Calculated properties

| crystal | symmetry | system | functional | remark | result |
|---|---|---|---|---|---|
| unimolecular decomposition IF₂⁻ → F + IF⁻ in vacuum | - | - | ωB97M-V//ωB97X-D3(BJ) | not checked against measurements | E_diss at 0 K 3.94 eV |
| amorphous HfO₂ after Cl-for-OH substitution at 3.3 nm⁻², from an initial OH coverage of 6.7 nm⁻² | - | 1.20 nm² cell | RPBE//r²SCAN+rVV10 | a rebuilt layer, which a real surface needn't reach; one patch of a glass that a learned potential made | change in vacuum level on surface modification, aligned to the potential in the slab interior 1.41 eV |
| Mg-doped antipolar orthorhombic Pbca ZrO₂ with 6.25% Mg on the cation sites and 3.12% charge-compensating O vacancies on the O sites | - | stress-free, one quasi-random Zr30Mg2O62 cell | HSE06 on r²SCAN+rVV10 geometries | not checked against measurements | HOMO energy relative to the polar Pca2_1 phase, anion-aligned -0.13 eV; conduction-band offset relative to the polar Pca21 phase (anion-aligned) -0.12 eV |
| Hf₀.₅Zr₀.₅O₂ in the tetragonal P42/nmc structure with Mg replacing 3.12% of the cations, charge-balanced by vacancies on 1.56% of the O sites | - | clamped to the polar phase's (111) plane at +2% biaxial strain, in its own lowest orientation, one quasi-random Zr16Hf15MgO63 cell | HSE06 on r²SCAN+rVV10 geometries | not checked against measurements; the tetragonal cell is distorted, and is tetragonal only on average | highest occupied energy level vs. that of the ferroelectric Pca2_1 film, aligned on the anions -0.11 eV; conduction-band-minimum shift from the polar Pca21 film's value, anion-aligned 0.33 eV |
| bare Mo(110) slab | - | reaction Mo(CO)6 → Mo(CO)5* + CO* at a full inhibitor layer of CF3COOH (bound by CF3COOH → C2OF3* + O* + ½ H2; 3.9 per nm²), 1.54 nm² cell | rev-vdW-DF2//r²SCAN+rVV10 | not checked against measurements; from a constrained structure, not a true saddle | transition-state energy referenced to the reactants at infinite separation 0.91 eV; transition-state energy relative to the adsorbed state 1.39 eV; shift of the transition-state energy by the inhibitor, inhibited less uninhibited surface, each at its best site 5.54 eV |
| amorphous indium gallium oxide with an atomic In:Ga ratio of 1:5 | - | Ga atom (bonded to 4 O; 3.55 Å from the defect) at an O vacancy (charge +2; the missing O was bonded to 3 Ga; nearest metals Ga at 2.1 Å, Ga at 2.6 Å, Ga at 2.7 Å, Ga at 3.1 Å and Ga at 3.4 Å) | r2SCAN | not checked against measurements; a learned potential made the glass; includes a lasting rearrangement of the glass; without the cell's charged background, about 0.2 eV higher per unit of positive charge; with the core hole its sign may differ | initial-state contribution to the Ga 1s binding energy shift from the average over Ga atoms in the defect-free film 0.06 eV; defect-induced initial-state shift in the Ga 1s binding energy of the same atom -0.06 eV |
| splitting of surface-bound MoH into adsorbed molybdenum and hydrogen atoms on Si-terminated tetragonal MoSi₂(112) | - | - | RPBE//rev-vdW-DF2 | the barrier may be too low, as DFT didn't follow the whole path | Ea from the adsorbed reactant 0.71 eV |
| gas-phase fragmentation of AgCl(CO)⁺ to Cl⁺ and neutral Ag(CO) | - | - | ωB97M-V//ωB97X-D3(BJ) | not checked against measurements | E_diss at 0 K 7.49 eV |
| polar orthorhombic (Pca21) HfO₂ with Sc on 6.25% of the cation sites and compensating vacancies on 1.56% of the O sites | - | (001) film at -3% biaxial strain, one quasi-random Hf30Sc2O63 cell | r²SCAN+rVV10 | not checked against measurements | mean static dielectric constant at fixed strain 19.1; film k value (static, out-of-plane, fixed strain) 21.0; mean electronic dielectric constant 4.73; static dielectric constant along the long a axis at fixed strain 16.8; strain-clamped static dielectric constant εbb 19.4; clamped static relative permittivity along the polar axis c 21.0 |
| pseudomorphic Os on Rh(100) | - | - | r²SCAN+rVV10 | - | biaxial misfit strain relative to fcc (100) at equal atomic volume (tensile positive) -0.8 % |
| Si(001)–Si₄O₅N₂ interface | - | Si atom (bonded to 1 O at 1.70 Å and 2 Si at 2.44 to 2.46 Å; 1.3 Å from the defect's centre; 1.7 Å into the Si from the interface) at a Si vacancy (charge 0; 0.6 Å into the Si from the interface) in a stack | HSE06 | one small model of the interface; atoms move off their sites | IAO partial charge on Si in the ground state 0.57 e |
| the reaction RhCp(CO)2(g) + 5 (CH3)2NNH2(g) → Rh(s) + 5 CH3NCH2(g) + 5 HCN(g) + 2 CO(g) + 15/2 H2(g) | - | - | rev-vdW-DF2 | this method missed its lab check, putting depositions too far uphill | electronic reaction energy ΔEr 9.98 eV; reaction Gibbs energy at 200 °C with all gaseous species at partial pressures of 1 bar -1.75 eV; reaction Gibbs energy at 300 °C with all gaseous species at partial pressures of 1 bar -3.70 eV; reaction Gibbs energy at 400 °C with all gaseous species at partial pressures of 1 bar -5.68 eV |
| wurtzite GaN | P63mc | - | PBEsol | - | N–Ga distance to the 4 nearest Ga neighbors 1.95 angstrom; N–Ga bond-stretching force constant (4 nearest Ga neighbours) 7.9 eV/Å² |
| HF on the γ-TiAl(110) surface terminated by Al | - | - | rev-vdW-DF2 | this method missed its lab check; some starts fell apart, so it may be short-lived | surface binding energy of the adsorbate, Eb (negative if bound) -0.26 eV |
| N on O's site in amorphous InGaZnO4 of low density (5.53 g/cm³) | - | at an O site originally bonded to Ga at 1.87 Å, In at 2.11 Å, In at 2.24 Å, In at 2.42 Å | HSE06 | a learned potential made the glass; not checked against measurements, and a related check on crystals missed; one site in one model | ΔE_rxn of O vacancy filling (½N₂ reference, charge 0 → -1, EF = EC, negative when favored) 0.35 eV; ΔE_rxn of O vacancy filling (½N₂ reference, charge +2 → -1, EF = EC, negative when favored) 0.22 eV |
| gaseous SiMe(NMe2)3⁺ | - | doublet, cation of: tris(dimethylamino)(methyl)silane | ωB97X-D3(BJ) | - | lowest integrated Hirshfeld spin density on a dimethylamido (NMe2) ligand 0.00; maximum Hirshfeld spin population on a single dimethylamido ligand 0.49 |